Computed values

Task: estimate the DFT-PBEsol result for randomly placed Cl atoms on Ir sites in IrAl [Pm-3m] (6.1 per 100 lattice sites, or 12% of the Ir sites) (remark: many defects may have changed form on relaxing; not fully relaxed).
Answer: shortest distance from Cl to the nearest Cl 2.60 Å, shortest distance from Cl to the nearest Ir 2.37 Å, shortest distance from Cl to the nearest Al 2.19 Å, shortest distance from Ir to the nearest Ir 2.82 Å, shortest distance from Ir to the nearest Al 2.41 Å and shortest distance from Al to the nearest Al 2.62 Å